Simulation summary

Interstitial Ag in monoclinic Y2MoO6 was studied in the study of a defect (r2SCAN, against HSE06's band edges), where its E_f(defect) at E_F = (E_V + E_C)/2 for the most favorable chemical potentials equals 3.21 eV and its interstitial E_f at E_F = E_g/2 (elemental chemical potential) equals 3.21 eV.

Interstitial N in Sn3GeO5 (space group P21) was studied in the study of a defect (r2SCAN, against HSE06's band edges), where its E_f(defect) at E_F = (E_V + E_C)/2 for the most favorable chemical potentials equals 2.43 eV and its interstitial E_f at E_F = E_g/2 (elemental chemical potential) equals 1.40 eV.

Au replacing Zn in wurtzite ZnSe was studied in the study of a defect (r2SCAN, against HSE06's band edges, with one trapped carrier's self-interaction removed), where its E_f(defect) at E_F = (E_V + E_C)/2 for the most favorable chemical potentials equals 0.88 eV.

Within the study of a defect (r2SCAN+rVV10, against HSE06's band edges), interstitial Co in monoclinic Ag2CdSiSe3S (space group Cm) is found to have an E_f(defect) at E_F = (E_V + E_C)/2 for the most favorable chemical potentials of 2.04 eV and an interstitial E_f at E_F = E_g/2 (elemental chemical potential) of 1.76 eV.